Calculated properties

cubic indium phosphide (110)/tetragonal InGaAs2(100) [zincblende (110)], coincidence cell 3 | r2SCAN+rVV10 (remark: this method missed its lab check) | valence offset (film less substrate) -0.46 eV | conduction offset (film less substrate) 0.36 eV
K2NiF4-type Ba2ZrS4(001)/M-GdNbO4(110) | r2SCAN+rVV10 with HSE06 band edges (remark: 4f levels left out) | valence offset (film less substrate) 1.83 eV | conduction offset (film less substrate) -1.99 eV
tetragonal silver aluminum sulfide (103)/tetragonal silver gallium sulfide (103), coincidence cell 4 | hybrid DFT (HSE06) (remark: not checked against measurements) | valence offset (film less substrate) -0.33 eV | conduction offset (film less substrate) 0.58 eV
rock-salt nickel oxide (100)/cubic magnesium sulfide (100) | r2SCAN+rVV10 with HSE06 band edges | valence offset (film less substrate) -0.10 eV | conduction offset (film less substrate) 0.70 eV